Simulation summary

We ran DFT-r2SCAN on tetragonal GaNbRu2 [P4/mmm, #123] and found that its Ru 4d projected DOS at the Fermi level (states/eV per Ru atom) is 0.32, its Nb 4d projected DOS at the Fermi level (states/eV per Nb atom) is 0.72, its Ga 4s projected DOS at the Fermi level (states/eV per Ga atom) is 0.029 and its Ga 4p projected DOS at the Fermi level (states/eV per Ga atom) is 0.039. We ran DFT-r2SCAN on orthorhombic Ti6WZn5 [Cmmm, #65] and found that its Ti 3d projected DOS at the Fermi level (states/eV per Ti atom) is 1.15, its W 5d projected DOS at the Fermi level (states/eV per W atom) is 0.23 and its Zn 3d projected DOS at the Fermi level (states/eV per Zn atom) is 0.019. When Ba6IrAu2 [Pnnm] is calculated with DFT-r2SCAN, the Ba 5d projected DOS at the Fermi level (states/eV per Ba atom) is 0.51, the Ir 5d projected DOS at the Fermi level (states/eV per Ir atom) is 0.093 and the Au 5d projected DOS at the Fermi level (states/eV per Au atom) is 0.013. When CoPd12In3 [P4/mmm] is calculated with DFT-r2SCAN, the Co 3d projected DOS at the Fermi level (states/eV per Co atom) is 1.42, the Pd 4d projected DOS at the Fermi level (states/eV per Pd atom) is 0.77, the In 5s projected DOS at the Fermi level (states/eV per In atom) is 0.14 and the In 5p projected DOS at the Fermi level (states/eV per In atom) is 0.14. When orthorhombic Fe4V3WZr4 [Amm2, #38] is calculated with DFT-r2SCAN, the Zr 4d projected DOS at the Fermi level (states/eV per Zr atom) is 0.64, the V 3d projected DOS at the Fermi level (states/eV per V atom) is 0.85, the W 5d projected DOS at the Fermi level (states/eV per W atom) is 0.41 and the Fe 3d projected DOS at the Fermi level (states/eV per Fe atom) is 0.46. We ran DFT-r2SCAN on tetragonal RuV8 [I4/mmm, #139] and found that its V 3d projected DOS at the Fermi level (states/eV per V atom) is 1.24 and its Ru 4d projected DOS at the Fermi level (states/eV per Ru atom) is 0.29. When orthorhombic Ca3In2Zn9 [Immm, #71] is calculated with DFT-r2SCAN, the Ca 3d projected DOS at the Fermi level (states/eV per Ca atom) is 0.57, the Zn 3d projected DOS at the Fermi level (states/eV per Zn atom) is 0.007, the In 5s projected DOS at the Fermi level (states/eV per In atom) is 0.053 and the In 5p projected DOS at the Fermi level (states/eV per In atom) is 0.39. When orthorhombic Al2La3Ni3 [Pnma, #62] is calculated with DFT-r2SCAN, the La 5d projected DOS at the Fermi level (states/eV per La atom) is 0.84, the La 4f projected DOS at the Fermi level (states/eV per La atom) is 0.097, the Ni 3d projected DOS at the Fermi level (states/eV per Ni atom) is 0.36 and the Al 3p projected DOS at the Fermi level (states/eV per Al atom) is 0.59. We ran DFT-r2SCAN on tetragonal Ni12Sn3Ti [P4/mmm, #123] and found that its Ti 3d projected DOS at the Fermi level (states/eV per Ti atom) is 0.14, its Ni 3d projected DOS at the Fermi level (states/eV per Ni atom) is 0.51, its Sn 5s projected DOS at the Fermi level (states/eV per Sn atom) is 0.026 and its Sn 5p projected DOS at the Fermi level (states/eV per Sn atom) is 0.12. We ran DFT-r2SCAN on HfCrIr2 [P4/mmm] and found that its Hf 5d projected DOS at the Fermi level (states/eV per Hf atom) is 0.29, its Cr 3d projected DOS at the Fermi level (states/eV per Cr atom) is 0.50 and its Ir 5d projected DOS at the Fermi level (states/eV per Ir atom) is 0.31. We ran DFT-r2SCAN on rhombohedral Ca2La2Rh3 [R-3m, #166] and found that its Ca 3d projected DOS at the Fermi level (states/eV per Ca atom) is 0.32, its La 5d projected DOS at the Fermi level (states/eV per La atom) is 0.47, its La 4f projected DOS at the Fermi level (states/eV per La atom) is 0.042 and its Rh 4d projected DOS at the Fermi level (states/eV per Rh atom) is 0.22. We ran DFT-r2SCAN on orthorhombic GaMgSc3 [Cmcm, #63] and found that its Sc 3d projected DOS at the Fermi level (states/eV per Sc atom) is 0.91, its Ga 4s projected DOS at the Fermi level (states/eV per Ga atom) is 0.006 and its Ga 4p projected DOS at the Fermi level (states/eV per Ga atom) is 0.16. When monoclinic Mo6SnTe6 [C2/m, #12] is calculated with r2SCAN+rVV10, the Sn 5s projected DOS at the Fermi level (states/eV per Sn atom) is 0.003, the Sn 5p projected DOS at the Fermi level (states/eV per Sn atom) is 0.096, the Mo 4d projected DOS at the Fermi level (states/eV per Mo atom) is 0.20, the Te 5s projected DOS at the Fermi level (states/eV per Te atom) is 0.003 and the Te 5p projected DOS at the Fermi level (states/eV per Te atom) is 0.055. We ran DFT-r2SCAN on CaMgPt2Al [I-4m2] and found that its Ca 3d projected DOS at the Fermi level (states/eV per Ca atom) is 0.27, its Pt 5d projected DOS at the Fermi level (states/eV per Pt atom) is 0.19 and its Al 3p projected DOS at the Fermi level (states/eV per Al atom) is 0.54. When orthorhombic Ni2YZn5 [Immm, #71] is calculated with DFT-r2SCAN, the Y 4d projected DOS at the Fermi level (states/eV per Y atom) is 0.77, the Ni 3d projected DOS at the Fermi level (states/eV per Ni atom) is 0.49 and the Zn 3d projected DOS at the Fermi level (states/eV per Zn atom) is 0.009. We ran DFT-r2SCAN on orthorhombic Ca5InPd6 [Immm, #71] and found that its Ca 3d projected DOS at the Fermi level (states/eV per Ca atom) is 0.27, its Pd 4d projected DOS at the Fermi level (states/eV per Pd atom) is 0.15, its In 5s projected DOS at the Fermi level (states/eV per In atom) is 0.12 and its In 5p projected DOS at the Fermi level (states/eV per In atom) is 0.44. We ran r2SCAN+rVV10 on monoclinic La4S2SbSi [P2/m, #10] and found that its La 5d projected DOS at the Fermi level (states/eV per La atom) is 0.42, its La 4f projected DOS at the Fermi level (states/eV per La atom) is 0.065, its Si 3p projected DOS at the Fermi level (states/eV per Si atom) is 0.16, its Sb 5s projected DOS at the Fermi level (states/eV per Sb atom) is 0.001, its Sb 5p projected DOS at the Fermi level (states/eV per Sb atom) is 0.087 and its S 3p projected DOS at the Fermi level (states/eV per S atom) is 0.046. When BaAgZnSb2 [I-4m2] is calculated with r2SCAN+rVV10, the Ba 5d projected DOS at the Fermi level (states/eV per Ba atom) is 0.23, the Ag 4d projected DOS at the Fermi level (states/eV per Ag atom) is 0.10, the Zn 3d projected DOS at the Fermi level (states/eV per Zn atom) is 0.011, the Sb 5s projected DOS at the Fermi level (states/eV per Sb atom) is 0.019 and the Sb 5p projected DOS at the Fermi level (states/eV per Sb atom) is 0.59. When orthorhombic Ca3P3Pd2 [Cmcm, #63] is calculated with DFT-r2SCAN, the Ca 3d projected DOS at the Fermi level (states/eV per Ca atom) is 0.17, the Pd 4d projected DOS at the Fermi level (states/eV per Pd atom) is 0.28 and the P 3p projected DOS at the Fermi level (states/eV per P atom) is 0.40. When W3Mo4 [I4/mmm] is calculated with DFT-r2SCAN, the W 5d projected DOS at the Fermi level (states/eV per W atom) is 0.41 and the Mo 4d projected DOS at the Fermi level (states/eV per Mo atom) is 0.49. When orthorhombic Al7Th2 [Pbam, #55] is calculated with DFT-r2SCAN, the Th 6d projected DOS at the Fermi level (states/eV per Th atom) is 0.47, the Th 5f projected DOS at the Fermi level (states/eV per Th atom) is 0.28 and the Al 3p projected DOS at the Fermi level (states/eV per Al atom) is 0.19. We ran DFT-r2SCAN on BaCu2Sn [R-3m] and found that its Ba 5d projected DOS at the Fermi level (states/eV per Ba atom) is 0.60, its Cu 3d projected DOS at the Fermi level (states/eV per Cu atom) is 0.068, its Sn 5s projected DOS at the Fermi level (states/eV per Sn atom) is 0.032 and its Sn 5p projected DOS at the Fermi level (states/eV per Sn atom) is 0.30. When monoclinic Au2Bi2Sr3 [C2/m, #12] is calculated with r2SCAN+rVV10, the Sr 4d projected DOS at the Fermi level (states/eV per Sr atom) is 0.30, the Au 5d projected DOS at the Fermi level (states/eV per Au atom) is 0.056, the Bi 6s projected DOS at the Fermi level (states/eV per Bi atom) is 0.029 and the Bi 6p projected DOS at the Fermi level (states/eV per Bi atom) is 0.60. We ran DFT-r2SCAN on orthorhombic LaNi5P2 [Immm, #71] and found that its La 5d projected DOS at the Fermi level (states/eV per La atom) is 0.45, its La 4f projected DOS at the Fermi level (states/eV per La atom) is 0.069, its Ni 3d projected DOS at the Fermi level (states/eV per Ni atom) is 0.76 and its P 3p projected DOS at the Fermi level (states/eV per P atom) is 0.43.